Computed values

Formula & Symmetry & System & lab value & Functional & Remark & Result \\
\hline
Fe-Co-Pt compound Fe$_{5}$Co$_{3}$Pt$_{2}$ & P4/mmm, no. 123 & (110) facet, thickness t = 7.7 Å & - & DFT-HSE06 & - & net magnetization 2.23 μ_B/atom \\
Pt-Al compound Pt$_{11}$Al$_{5}$ & P2/m, no. 10 & $\mathrm{Pd_{Pt}}$ (site 1 of 7), 1 of 22 replaced & - & DFT-HSE06 & - & average DOS within approximately ±0.4 eV of the Fermi level 0.289 states/eV per atom \\
magnesium beryllium nickel oxide (Mg$_{5}$BeNiO$_{8}$) & Immm, no. 71 & - & - & AK13 & doubtful & hole eff. mass (directional harmonic avg.) 3.496 m_e \\
iron germanide (Fe$_{3}$Ge) & Pm$\bar{3}$m, no. 221 & (111) facet, thickness t = 8.3 Å & - & DFT-PBEsol & - & mean NN distance 2.497 angstrom; z$_{max}$ − z$_{min}$ of the slab's atomic positions 6.651 angstrom; separation of the closest pair of atoms 2.482 angstrom \\
Fe-Pd compound Fe$_{5}$Pd$_{7}$ & C2/m, no. 12 & (100) facet, thickness t = 6.6 Å & - & DFT-r2SCAN & - & WF 4.41 eV \\
Sb$_{2}$AsS$_{2}$ & C2/m, no. 12 & $\mathrm{Mo_{Sb}}$ (3-fold site), 1 of 12 replaced & - & vdW-DF-cx & - & calculated energy separation between the highest filled and lowest empty states 0.050 eV \\
ordered Mg$_{0.5}$Zn$_{0.5}$Ga$_{2}$O$_{4}$ & R3m, no. 160 & - & Mg0.5Zn0.5Ga2O4 (alloy, spinel, Fd-3m): optical gap 4.75 eV (single crystal, 298 K, direct, from α² extrapolation, optical absorption) & DD-r²SCANH & - & calculated maximum gap around the Fermi energy 5.317 eV; calculated energy separation between the highest filled and lowest empty states 5.317 eV \\
CuZn$_{2}$P$_{2}$O$_{8}$ & P$\bar{1}$, no. 2 & $\mathrm{Mg_{Zn}}$, 1 of 4 replaced & - & DFT-PBEsol & - & calculated maximum gap around the Fermi energy 2.338 eV; calculated energy separation between the highest filled and lowest empty states 0.823 eV \\
ordered Cd$_{0.8}$Hg$_{0.2}$S$_{0.6}$Se$_{0.4}$ & R3m, no. 160 & - & - & DFT-r2SCAN & - & cell parameter a 4.240 angstrom; c lattice constant 51.91 angstrom; ρ$_{calc}$ 5.575 g/cm3; mean NN distance 2.580 angstrom; separation of the closest pair of atoms 2.546 angstrom \\
ordered Sr$_{0.5}$Ca$_{0.5}$Si$_{0.5}$Ge$_{0.5}$N & Pm, no. 6 & - & - & HSEsol & - & calculated band gap 0.00 eV \\
GeBi$_{2}$Te$_{4}$ & R$\bar{3}$m, no. 166 & $\mathrm{S_{Te}}$ (3-fold site), 1 of 16 replaced & - & vdW-DF3-opt1 & - & substitution energy E$_{sub}$ -0.23 eV \\
niobium diarsenide (NbAs$_{2}$) & C2/m, no. 12 & $\mathrm{Ga_{As}}$ (8-fold site), 1 of 24 replaced & - & BEEF-vdW & doubtful: it includes the strain energy of another functional's geometry & substitution energy E$_{sub}$ 1.42 eV \\
Ni-In compound Ni$_{3}$In & Pm$\bar{3}$m, no. 221 & - & - & HISS & doubtful: the run may have ended in a false, metastable or unconverged electronic or spin state & net magnetization 0.34 μ_B/atom \\
Rh-Ni compound Rh$_{2}$Ni$_{3}$ & R$\bar{3}$m, no. 166 & (10$\bar{1}$1) facet, thickness t = 6.7 Å & - & DFT-r2SCAN & doubtful & WF 4.60 eV \\
Ag-Cu compound Ag$_{2}$Cu & P3m1, no. 156 & $\mathrm{Li_{Ag}}$ (site 6 of 6), 1 of 24 replaced & - & DFT-r2SCAN & - & substitution energy E$_{sub}$ -0.45 eV \\
ordered Ca$_{3}$Sn$_{0.5}$Si$_{0.5}$O & P4/mmm, no. 123 & - & - & DFT-r2SCAN & - & Ca$_{3}$SnO–Ca$_{3}$SiO mixing energy (Pm$\bar{3}$m endmembers as reference) 3.532 meV/atom \\
Na3Ba3PBi2 & P-62m & (10-10) surface, 7.2 Å film & - & DFT-PBEsol & - & γ$_{surf}$ 0.61 J/m2 \\
cobalt monoaluminide (CoAl) & P3m1, no. 156 & (11$\bar{2}$0) facet, thickness t = 5.3 Å & - & HSE03 & - & WF 4.15 eV \\
copper titanium chromium sulfide (Cu$_{2}$Ti$_{3}$CrS$_{8}$) & R$\bar{3}$m, no. 166 & - & - & DFT-PBEsol & not the ground state; doubtful & spin polarization near E$_{F}$ -6.59 % \\
magnesium vanadium oxide (MgV$_{2}$O$_{4}$) & I4$_{1}$/amd, no. 141 & $\mathrm{Mn_{Mg}}$, 1 of 4 replaced & - & DFT-PBEsol & not the ground state & average DOS within approximately ±0.4 eV of the Fermi level 0.673 states/eV per atom; spin polarization near E$_{F}$ 70.55 %; net μ$_{spin}$ per cell 19.77 Bohr magnetons; maximum atom-resolved spin moment 3.938 Bohr magnetons \\
LaSb2 & P4/nmm & (100) surface, 4.5 Å film & bulk LaSb2 (Cmce): band gap 0 eV (a metal, no gap) & DFT (LDA) & - & calculated band gap 0.00 eV \\
Ba3MnGe2O8 & P-3m1 & neutral O vacancy (2-fold site), 28-atom cell, from the pure elements & - & DFT-PBEsol & - & energy of formation 3.38 eV \\
Ti-Ta-W compound TiTa$_{6}$W$_{5}$ & Immm, no. 71 & - & - & PET-OMat-S (machine-learned potential) & without LO-TO splitting & highest phonon wavenumber at q = 0 (without LO–TO splitting) 232 cm⁻¹ \\
Ca2V3O8 & C2/m & - & - & rMS-RPBEl & - & calculated band gap 0.42 eV \\